First-principles data

Within RPBE on rescaled r²SCAN geometries, a free-standing 1.87 nm thick (101) film of Al2Cu (space group I4/mcm) (30 atomic layers, both faces Al-terminated and cut 0.34 Å above the next Cu layer, 300 K, current along [1-1-1]) (remark: not checked against measurements) is found to have a ballistic conductance per width (Fermi level shifted by -0.2 eV) of 14.2 G₀/nm, a ballistic conductance per width (Fermi level shifted by -0.1 eV) of 14.9 G₀/nm, a ballistic conductance per width (Fermi level shifted by +0.1 eV) of 14.4 G₀/nm and a ballistic conductance per width (Fermi level shifted by +0.2 eV) of 14.1 G₀/nm.

Within rev-vdW-DF2, an ordered monolayer of the phosphonic acid C4H11O3P (R-PO(OH)2 → RPO3H* + H*, R = butyl, H* on a surface anion) on (-111) face of bare monoclinic ZrO2 (4.51 molecules per nm², 2 per cell) (remark: this kind of calculation missed its lab check; such changes were mostly too negative; a proton has passed between the heads, so the equation gives their average form) is found to have a change in work function on coating (the step in the vacuum level, with no band bending) of -1.20 eV.

The reaction Si2H6(g) + H* → SiH3* + SiH4(g) (exchange with a surface group; the molecule's Si atom gives one of its own H atoms to the leaving group, and takes the surface's) at a surface Ge atom on hydrogen-covered germanium (110) surface (1.36 nm² cell) was studied in transition-state theory on rev-vdW-DF2//r²SCAN+rVV10 (remark: not checked against measurements), where its log10 of the rate of crossing the barrier in s⁻¹ (from the gas at 1 Torr, per free site, 300 °C) equals -9.5, its log10 of the rate of crossing the barrier in s⁻¹ (from the gas at 1 Torr, per free site, 400 °C) equals -7.6, its log10 of the rate of crossing the barrier in s⁻¹ (from the gas at 1 Torr, per free site, 500 °C) equals -6.2, its log10 of the rate constant of crossing the barrier in s⁻¹ (from the adsorbed state, 300 °C) equals -1.1, its log10 of the rate constant of crossing the barrier in s⁻¹ (from the adsorbed state, 400 °C) equals 0.9 and its log10 of the rate constant of crossing the barrier in s⁻¹ (from the adsorbed state, 500 °C) equals 2.5.

Within r²SCAN on r²SCAN+rVV10 geometries, intact adsorbed SiMe3(NMe2) on pristine (-111) facet of m-HfO2 (coverage 0.76 per nm²) is found to have a shift of the vacuum level by the adsorbate (relative to the adsorbate-free surface) of -0.85 eV.

Within RPBE//rev-vdW-DF2, CH2CCCHCHC* → CHCCCHCHC* + H* on Rh(211) is found to have an activation barrier from the adsorbed reactant of 0.86 eV.

Within HISS, N on C's site with added H near the interface of SiO2 on 4H-SiC(11-20) (2.4 Å into the 4H-SiC from interface 1) (remark: one site in one model; the passivant doesn't stay bonded at the defect; its depth differs with its charge; the same calculation in HSE06 missed its lab check) is found to have a transition level above valence band of 4H-SiC (+2/0) of 0.64 eV.

An N atom (bonded to 1 H at 1.02 Å, 2 Si at 1.82 Å and 1 Ga at 2.01 Å; bonded to the added H; 1.2 Å into the amorphous Si3N4 from the interface at the metal face (0001) of Al0.25Ga0.75N) at interstitial H (charge +1; 1.5 Å into the amorphous Si3N4 from the interface at the metal face (0001) of Al0.25Ga0.75N) in a stack of Si3N4 on the polar planes of Al0.25Ga0.75N was studied in HSE06 ΔSCF (remark: atoms' shifts narrowly missed their lab check; one small model of the interface), where its core-level N 1s binding-energy shift (relative to the same atom without the defect) equals 2.82 eV.

Within optB86b-vdW, bilayer α-In2Se3 with AbBcA BaCcB stacking (tetrahedral sides facing away from each other) (under a vertical pressure of 8 GPa, sites lettered from the bottom, anions in capitals) (remark: not checked against measurements; rough, as the gap is nearly or fully closed; a layer's own planes slip at some shifts, so it may keep its form only by symmetry; the stacking is a saddle in r2SCAN+rVV10 once the layers' own planes may shear; sensitive to the choice of valence shells) is found to have an interlayer spacing between the facing atomic planes of 2.281 Å.

the reaction Ru(CH2CHCHCH2)(PhEt)* → Ru(CH2CHCHCH)(PhEt)* + H* on Ru(0001) (PhEt: ethylbenzene) was studied in harmonic transition-state theory on RPBE//rev-vdW-DF2, where its log10 of the forward rate constant in s⁻¹ (200 °C) equals 5.7, its log10 of the forward rate constant in s⁻¹ (300 °C) equals 6.9, its log10 of the forward rate constant in s⁻¹ (400 °C) equals 7.8, its log10 of the backward rate constant in s⁻¹ (300 °C, per site at unit coverages) equals -3.9 and its log10 of the reaction probability per collision from the gas (300 °C) equals -7.6.

Within DFT-PBEsol, the Ir(111) surface at 1/4 monolayer nitrogen coverage (remark: the added element's arrangement is assumed) is found to have a work function of 5.78 eV.

P on S's site in free-standing monolayer GaS was studied in r²SCAN+rVV10 (remark: not checked against measurements), where its formation energy when neutral (from black P and α-S) equals 2.09 eV.

Within ωB97M-V//ωB97X-D3(BJ), the gas-phase reaction Nb(NH2)2⁻ → Nb(NH2) + NH2⁻ (remark: not checked against measurements) is found to have a dissociation energy at 0 K of 3.80 eV.

Within PBEsol + transition-state theory with r²SCAN vibrations, interstitial Al in Al3Ti (space group I4/mmm) (D022 structure) (remark: the same calculation in r2SCAN missed its lab check on diffusion in compounds) is found to have a log10 of the defect's own diffusion coefficient in cm²/s at 300 °C (in the basal plane) of -11.0.

A Zn atom (bonded to 5 O; to 4 O without the defect; 3.79 Å from the defect) at an O vacancy (charge +2; the missing O was bonded to 1 In, 1 Ga and 1 Zn; nearest metals Zn at 1.7 Å, Ga at 2.0 Å, In at 2.3 Å, Ga at 2.6 Å and Ga at 2.8 Å) in amorphous In-Ga-Zn-O (In:Ga:Zn = 1:3:2) was studied in DFT-r2SCAN (remark: such values missed their lab check; a learned potential made the glass), where its quadrupole coupling C_Q of ⁶⁷Zn equals 21.6 MHz and its field-gradient asymmetry η equals 0.35.

the gas-phase reaction Cu(NEt2) → CuH + EtN=CHMe was studied in transition-state theory on PBE0-D3(BJ) (remark: not checked against measurements), where its log10 of the high-pressure rate constant in s⁻¹ (200 °C) equals -2.2, its log10 of the high-pressure rate constant in s⁻¹ (300 °C) equals 0.5 and its log10 of the high-pressure rate constant in s⁻¹ (400 °C) equals 2.4.

w-GaN:(Be,O) with Be substituting 4.17% of cations and O substituting 4.17% of anions (stress-free, one quasi-random Ga46Be2N46O2 cell, single domain) was studied in DFT-r2SCAN (remark: the same calculation in r2SCAN+rVV10 missed its lab check), where its piezoelectric constant d33 equals 2.5 pm/V, its piezoelectric constant d31 equals -1.1 pm/V, its piezoelectric constant d15 equals -2.0 pm/V and its piezoelectric constant d33,f of a clamped film (along c) equals 1.99 pm/V.

A Zn antisite on the In site in ZnGaInO4 (space group P2/m) (Ga and Zn ordered in rows, charge +1, spin 1, on the In site with 6 O at a mean 2.19 Å, about Cs symmetry, nucleus: In with 6 O at 2.15 to 2.24 Å, 2.24 Å from the atom with the most spin, mean of 2 alike) was studied in DD-PBE0 on HSE06 geometries, where its quadrupole coupling eQVzz/h of ¹¹⁵In equals 151 MHz and its net spin on the atom (in its Voronoi cell) equals -0.003 electrons.

Within B3LYP-D4/C-PCM, aqueous-phase Ta–N bond scission by F⁻ in the model cluster TaO(OH)2-NHTaO(OH)2 for the oxidised surface of tantalum nitride (3 further explicit waters, etchant at 1 mol/L, a path on which the metal first binds the new group) (remark: this method missed its lab check; the metal has fewer neighbors than in many solids, so may react far more easily than its film; the metal may hold too few waters; ωB97M-V's barriers on metals are below measured ones; forms with a further bridge, which can be much lower, were left out) is found to have a Gibbs energy rise at 25 °C (between the two points that set ωB97M-V's barrier) of 38.1 kJ/mol.

Within PBE0-D3(BJ)//ωB97X-D3(BJ), the gas-phase dissociative ionization e⁻ + GeMe3(SMe) → GeMe2(SMe) + CH3⁺ + 2 e⁻ (remark: not checked against measurements) is found to have a thermochemical threshold energy at 0 K of 13.20 eV.

originally adsorbate-free Si(111) in the (2×2) adatom/rest-atom reconstruction, with 3.9 H nm⁻² added by adsorption (1.53 nm² cell) was studied in r²SCAN+rVV10 (remark: this method missed its lab check on level shifts), where its shift of the vacuum level from the unmodified surface (against the potential deep in the slab) equals -0.40 eV.

Within r²SCAN on r²SCAN+rVV10 geometries, one H2 molecule in non-crystalline Si3N4 (at one cell's bottleneck, in a ring of 4 Si and 4 N atoms, centred 1.65 Å from the nearest atom of the undisturbed glass, closest contact H to N 1.89 Å) (remark: not checked against measurements; a learned potential made the glass; for the intact gas, which may also react with the glass) is found to have a barrier to permeation (highest point of the easiest path through the glass, relative to the free gas) of 3.37 eV and a barrier to diffusion (highest point of the easiest path through the glass, relative to the lowest site) of 2.90 eV.

Within transition-state theory with Eckart tunneling on PBE0-D3(BJ)//ωB97X-D3(BJ), the gas-phase reaction WCl5 + SiH(OSiH3)3 → W(Si(OSiH3)3)Cl4 + HCl (second reactant: a molecular model of a hydride; surface modeled: silica) (remark: not checked against measurements; another of the model's groups binds in the highest saddle, which may lie too low; strong spin-orbit coupling is left out) is found to have a log10 of the rate constant in cm³ molecule⁻¹ s⁻¹ (100 °C, high-pressure limit) of -28.3, a log10 of the rate constant in cm³ molecule⁻¹ s⁻¹ (200 °C, high-pressure limit) of -25.6, a log10 of the rate constant in cm³ molecule⁻¹ s⁻¹ (300 °C, high-pressure limit) of -23.8 and a log10 of the rate constant in cm³ molecule⁻¹ s⁻¹ (400 °C, high-pressure limit) of -22.4.

Within r²SCAN+rVV10, the etch step (*O)2SiF2 + CF2(g) → (*O)SiF2-CF2-*O (CF2 inserting into the Si-O back bond; once the site has reacted with 1 HF) on OH-covered SiO2 (101) surface (α-cristobalite model) with 4.9 (Si-O)3Si-OH groups per nm² (1.63 nm² cell) is found to have a Bader charge of the reacting Si atom at the transition state of 3.35 e, a Bader charge of the reacting O atom at the transition state of -1.44 e and a Bader charge of the reacting C atom at the transition state of 1.15 e.

Within PBE0-D3(BJ)//ωB97X-D3(BJ), gas-phase negative ion formation via e⁻ + MoF2Cl4 → MoF2Cl3⁻ + Cl (remark: not checked against measurements) is found to have a thermochemical threshold energy at 0 K of -2.40 eV.